formula  space group  system  theory  remark  result
Al₅P₃Sb₂  R3m  -  PET-OMat-S (machine-learned potential)  -  min. optical phonon freq. at Γ (imag. as negative) 40.38 cm⁻¹
InCuO  Cmme  -  DFT (PBE)  -  V/N 19 A^3/atom
AsSbSeTe₂  -  atomically thin sheet  WC  -  calculated band gap 0.7 eV
NaLiMn2Te4  Pm  -  DFT (PBE)  -  a-axis length 7.413 Å; b-axis length 4.331 Å; c lattice constant 7.469 Å; crystallographic density Dx 4.503 g cm⁻³; mean distance to the closest neighbouring atom 2.725 Å; conventional-cell β 90.47 °
PtCoB2  I-4m2  +1.5% biaxial strain in the (001) plane  RPBE  -  calculated band gap 0.0 eV
CdMg₃O₄  Cm  -  MACE-MPA-0 (machine-learned potential)  without LO-TO splitting  highest phonon wavenumber at q = 0 (without LO–TO splitting) 588 cm⁻¹
LiMgGa2  P2/m  -  DFT (PBEsol)  -  V/N 17 A^3/atom
TeSe3  P4/mmm  +0.8% uniaxial strain along [001]  r2SCAN meta-GGA  doubtful  strain-induced change in total energy 0.261 meV/atom